{"compound": "CdCuIrH6", "space_group": "No. 5", "method": "r2SCAN shifted to the HSE06 gap", "computed onset above band gap [eV]": 1.08, "onset of direct absorption at 10 per μm [eV]": 3.21, "direct absorption at 589 nm [per μm]": 0.00, "efficiency of an ideal solar cell 0.5 μm thick by direct absorption [%]": 2.9}
{"compound": "ZnBaAs2O7", "space_group": "No. 14", "method": "r2SCAN", "gap slope with pressure [meV/GPa]": 22.4, "computed gap slope with log volume [eV]": -1.30, "computed least direct gap slope with log volume [eV]": -1.34, "hydrostatic bulk modulus [GPa]": 57.9}
{"compound": "V2MnPd9", "space_group": "P4/mmm", "method": "r2SCAN", "log moment slope with log volume": 0.98, "hydrostatic bulk modulus [GPa]": 174}
{"compound": "PaRbCs2S4", "space_group": "No. 10", "method": "r2SCAN+rVV10 shifted to the HSE06 gap", "refractive index at long wavelengths": 2.08, "electronic permittivity": 4.33, "refractive index at 589 nm": 2.19, "birefringence at long wavelengths": 0.176, "birefringence at 589 nm": 0.219, "Abbe number": 11}
{"compound": "Rh2MgY", "space_group": "No. 225", "method": "r2SCAN", "formation energy [eV per atom]": -0.7}
{"compound": "Al9Pd2Ba3", "space_group": "No. 71", "method": "r2SCAN", "permittivity at 633 nm (ε1)": 0.93, "permittivity at 633 nm (ε2)": 22}
{"compound": "Sr4Mg3Ir2", "space_group": "C2/m", "method": "r2SCAN", "unscreened plasma energy of free electrons [eV]": 2.59, "least unscreened plasma energy over polarisations [eV]": 2.23, "lowest plasmon [eV]": 8.09, "plasmonic quality −ε1/ε2 at 633 nm": 0.45, "sunlight absorbed by an opaque piece [%]": 44, "daylight through a 10 nm film [%]": 43}
{"compound": "Bi2InZnBa", "space_group": "No. 12", "method": "r2SCAN+rVV10", "plasma frequency [eV]": 2.98, "rms Fermi velocity [×10⁵ m/s]": 6.74, "resistivity times mean free path [×10⁻¹⁶ Ω m²]": 40.6, "lowest plasma frequency [eV]": 1.10, "highest plasma frequency [eV]": 4.61, "resistivity times mean free path along best axis [×10⁻¹⁶ Ω m²]": 19.2}